DFT results

We ran HSE06 (relaxed in HSE06) on amorphous indium gallium zinc oxide (In:Ga:Zn = 2:3:1 in atomic ratio) with interstitial oxygen (remark: a learned potential made the glass; not checked against measurements, and a related check on crystals missed) and found that its standard deviation of the effective electron-electron correlation energy U across sites is 0.42 eV.